DFT results

Task: estimate the r2SCAN+U result for Zn2WMoO6 in No. 14.
Answer: volume 10.8 Å3/atom

Q: What does r²SCAN give for Ni6SnGe in No. 123?
A: The volume is 11.8 Å3/atom.